Computed values

| crystal | system | theory | remark | result |
|---|---|---|---|---|
| bare TiN(100) | surface Ti atom (bonded to 5 N, and to Si of the adsorbate; 0.1 Å below the adsorbate-free surface's top heavy atom) beside reacted SiHCl3 (split into Cl2HSi (on Ti) and Cl (on Ti)), coverage 0.86 per nm² | RPBE ΔSCF on r2SCAN+rVV10 geometries | its lab check passed, but had no case like this; other products may be lower | ΔE_B(Ti 2p3/2) relative to the substrate line -0.02 eV |
| pristine (001) facet of C54-type TiSi₂ | surface Ti atom (bonded to H and 7 Si, and to Si of the adsorbate; 0.1 Å above the adsorbate-free surface's top heavy atom) beside intact adsorbed SiH4, surface coverage 0.64 nm⁻² | RPBE ΔSCF on r2SCAN+rVV10 geometries | its lab check passed, but had no case like this; the thin slab distorts; the surface is metastable, as it has a lower form | ΔE_B(Ti 2p3/2) relative to the substrate line 0.49 eV |
| hydroxylated anatase TiO2(001), with 4.7 terminal OH per nm² | surface Ti atom (bonded to 5 O, and to O of the adsorbate; 1.5 Å below the adsorbate-free surface's top heavy atom) beside the adsorbed product of the step O-H* + MoO2Cl2 → O-MoO2Cl* + HCl, coverage 0.78 per nm² | HSE06 ΔSCF on r2SCAN+rVV10 geometries | its lab check passed, but had no case like this; the real surface's full reconstruction is left out; the product may have lower forms; less sure for a transition metal in a compound | ΔE_B(Ti 2p3/2) relative to the substrate line -0.19 eV |
| bare Ru(0001) | Ti atom (bonded to 4 Cl, and to Ru of the surface) of intact adsorbed TiCl4, coverage 0.99 per nm² | PBEsol ΔSCF on r2SCAN+rVV10 geometries | not checked against measurements; less sure for a transition metal in a compound | ΔBE(Ti 2p3/2) vs. Ti bonded to 4 Cl in gas-phase TiCl₄, after adding the work function Φ of the adsorbate-free surface -4.87 eV |